Compound	Symmetry	System	Method	Remark	Result
Ti3PO2	P-3m1	-	r²SCAN+rVV10	-	volume 11.5 Å³/atom
zirconium monoboride	Pnma	-	GGA-PBEsol	-	volume 13.2 Å³/atom
CrB-type YGe	-	-	r²SCAN+SOC	-	density of states within about 0.2 eV of the Fermi level 0.457 states/eV per atom; mean Fermi velocity 4.962 10⁵ m/s
SrSbS4	P-1	+3% biaxial strain in the (001) plane	r2SCAN meta-GGA	-	longest distance from S to its first shell of neighbours 2.974 Å; strain normal to the (001) plane -1.988 %
IrBa2O6	Fm-3m	+3% biaxial strain in the (110) plane	r2SCAN meta-GGA	-	volume 15.7 Å³/atom
MoLaO4	C2/c	-	r2SCAN meta-GGA	-	theoretical band gap 0.00 eV
Cd5OTe4	I-4m2	-	r2SCAN meta-GGA	-	elastic constant C13 40.02 GPa; elastic constant C33 54.23 GPa; elastic constant C44 13.28 GPa; Poisson's ratio (Hill average) 0.375; longitudinal speed of sound in a polycrystal 3.316 km/s; transverse speed of sound in a polycrystal 1.484 km/s
PtCo2FeN	P4/mmm	+1% biaxial strain in the (001) plane	GGA-PBEsol	-	strain normal to the (001) plane -0.707 %
BiCu2LaS4	P2/m	-	HSE06 hybrid DFT	-	theoretical band gap 0.94 eV
InFe3Mg2	R-3m	-	PET-OMat-S (machine-learned potential)	-	volume 16.3 Å³/atom
AuCdF5	P-1	-0.75% biaxial strain in the (001) plane	HSE06 hybrid DFT	-	mean electron mass 1.82 m_e
Mo5Ti2	I4/mmm	-	GGA-PBEsol	-	volume 15.3 Å³/atom
C6H10N2O4	Ibam	at 3 GPa	r²SCANh	-	theoretical smallest direct gap 2.259 eV
Ga4Ag2YCa	Amm2	-3% uniaxial strain along [100]	PET-MAD-S 1.6 (machine-learned potential)	-	energy relative to the unstrained cell 6.058 meV/atom; uniaxial stress, positive in tension -3.265 GPa
WNbB2	P-1	-	r2SCAN meta-GGA	-	density 11.44 g/cm³; mean distance to the nearest neighbour 2.108 Å
Mg5ZnSSe5	R3	-	vdW-DF3-opt2	-	theoretical smallest direct gap 2.387 eV
carbonyl sulfide	R3m	-	AFQMC	-	cohesive energy 4.953 eV/atom
C22H18B2	P21/c	at 8 GPa	r²SCAN+D4	-	theoretical smallest direct gap 1.959 eV
As10Te3	R-3m	at 6 GPa	DFT-LDA	-	theoretical band gap 0.00 eV
Co3Cu3Sn2	Pmmm	-2% uniaxial strain along [010]	GGA-PBEsol	-	volume 12.8 Å³/atom
LiAg9	P4/m	-	GFN1-xTB (tight binding)	-	volume 18.5 Å³/atom
HfZr7N8O4	Imm2	-	SCAN	doubtful: it includes the strain energy of another functional's geometry	energy of formation -2.44 eV/atom
MnSr3N3	Cmcm	-	MACE-MPA-0 (machine-learned potential)	-	volume 18.1 Å³/atom
Cr2AgScO8	I-4m2	-	HSE06 hybrid DFT	-	theoretical band gap 2.02 eV